Crystal & Symmetry & Case & Functional & Result \\
\hline
MgFe$_{3}$C & Pm$\bar{3}$m, cubic & - & DFT (LDA) & density of states within about 0.4 eV of the Fermi level 0.919 states/eV per atom; spin polarisation near the Fermi level -51.31 %; largest spin moment on one atom 1.290 μB \\
Hf$_{2}$TaIr$_{5}$ & Pbam, orthorhombic & - & DFT-PBEsol & density of states within about 0.4 eV of the Fermi level 0.482 states/eV per atom; energy of mixing from Hf3Ir5 and Ta3Ir5 in the Pbam structure -13.51 meV/atom \\
Hf$_{2}$TiRh$_{2}$NiAl$_{3}$ & Amm2, orthorhombic & - & DFT-HSE06 & density of states within about 0.4 eV of the Fermi level 0.317 states/eV per atom \\
La$_{5}$P$_{4}$S & C2/m, monoclinic & Se incorporated on the P sublattice (site 1 of 2), substitution level 1/12 & rSCAN & density of states within about 0.4 eV of the Fermi level 0.274 states/eV per atom \\
HfNb2Si2C5 & Cm & Y substituting for Nb (site 1 of 2), 1 in 6 & optB88-vdW & density of states within about 0.4 eV of the Fermi level 0.336 states/eV per atom \\
Fe6BGe2 & P-62m & Si substituting for Ge, 1 in 6 & DFT-r2SCAN & density of states within about 0.4 eV of the Fermi level 0.441 states/eV per atom; spin polarisation near the Fermi level -61.69 %; net spin moment of the cell 40.91 μB; largest spin moment on one atom 2.540 μB \\
CaScAu$_{4}$Al$_{2}$ & R$\bar{3}$m, rhombohedral & - & SOGGA & density of states within about 0.4 eV of the Fermi level 0.403 states/eV per atom \\
CoNi5 & P2/m & - & DFT-r2SCAN & density of states within about 0.4 eV of the Fermi level 1.085 states/eV per atom; spin polarisation near the Fermi level -75.09 %; largest spin moment on one atom 1.953 μB \\
Pt8Te7Se & R3m & - & r²SCAN+D3(BJ) & density of states within about 0.4 eV of the Fermi level 0.439 states/eV per atom; energy of mixing from PtTe and PtSe in the R-3m structure 1.389 meV/atom \\
Zr6CoSi2 & P31m & neutral O interstitial, 27-atom cell & vdW-DF-cx & density of states within about 0.4 eV of the Fermi level 0.930 states/eV per atom \\
Ir$_{5}$Rh$_{3}$ & Cmmm, orthorhombic & - & rev-vdW-DF2 & density of states within about 0.4 eV of the Fermi level 1.079 states/eV per atom \\
Hf4AuC2S & P-6m2 & - & OFR2 & density of states within about 0.4 eV of the Fermi level 0.430 states/eV per atom \\